Computed values

compound; symmetry; case; observed; theory; least direct gap by G0W0 from r2SCAN [eV]; excess of the least direct gap over the band gap by G0W0 from r2SCAN [eV]
AcGaO3; Pm-3m, No. 221; -; -; G₀W₀@r2SCAN; 5.61; 0.11
HgCd2Te3; Cc, No. 9; -; -; G₀W₀@r2SCAN; 1.05; 0.00
PbSnS2; Pmc21; start: r²SCAN; -; G₀W₀@r2SCAN; 1.75; 0.38
Sr4Ti3Nb2O15; R-3m, No. 166; -; -; G₀W₀@r2SCAN; 3.47; 0.08
indium orthovanadate; Cmcm, No. 63; -; -; G₀W₀@r2SCAN; 5.37; 0.00
BaSrBiSbO6; R3, No. 146; -; -; G₀W₀@r2SCAN; 4.47; 0.87
ordered Hg0.25Cd0.75Te; P-43m, No. 215; -; Hg0.25Cd0.75Te (alloy, F-43m): optical gap = 1.15 eV (film, electrodeposited as x = 0.72, annealed at 300 C with Hg loss, optical absorption); G₀W₀@r2SCAN; 1.23; 0.00
strontium trisulfide; Aea2, No. 41; -; -; G₀W₀@r2SCAN; 2.84; 0.00